First-principles data

[PBE+D3(BJ)] Cl6TiV [P-31m], +1.6% axial strain in the [0001] direction: atomic volume = 23.7 Å³ per atom